DFT results

compound & symmetry & case & theory & long-time d-shell moment in the paramagnet (maximum over sites) [μB] & max. instantaneous d moment [μB] & quasiparticle mass enhancement 1/Z \\
\hline
Pt2Pd2Ni2AlGa & Pmmm & (2,2) superlattice & PBEsol+DMFT & 0.449 & 1.042 & 2.004 \\
NbVTe4 & P-3m1 & 2 + 2 superlattice & PBEsol+DMFT & 1.090 & 2.178 & 1.691 \\
Ti2Co3Ir3 & R-3m & (2,2) superlattice & PBEsol+DMFT & 0.566 & 1.588 & 1.688 \\
TaNi4Zn & F-43m & - & PBEsol+DMFT & 0.073 & 1.016 & 1.344 \\